GLLB-SC predicts that CaCN2 [R-3m] has a hole mass (harmonic mean over directions) of 1.137 m_e.
PBE predicts that Ti10FeSb5 [I422] has a largest spin moment on one atom of 1.510 μB.
LDA predicts that As1 Sb1 Se2 Te1 [#160] has a volume of 25 Å³/atom.
WC predicts that the lanthanum ruthenium aluminum oxide La2RuAlO6 [#123] (remark: doubtful) has a largest spin moment on one atom of 0.001 μB.
PBE predicts that the Pt-Ni-Al compound PtNiAl3 [#156] has a density of states within about 0.2 eV of the Fermi level of 0.215 states/eV per atom.
PBE predicts that PtTl2 [I4/mcm] has a calculated band gap of 0.0 eV. Experiment gives it a band gap of 0 eV (C16, a metal, no gap).
r2SCAN predicts that ScAlO3 (scandium aluminate) [#15] (at 12 GPa) (remark: doubtful) has a mean electron mass of 2.37 m_e.
PBEsol gives the potassium lanthanum tin oxide KLaSn2O6 [#38] (on the lattice of KLaTi2O6) a mean electronic relative permittivity of 4.166 and a long-wavelength refractive index (mean over directions) of 2.041.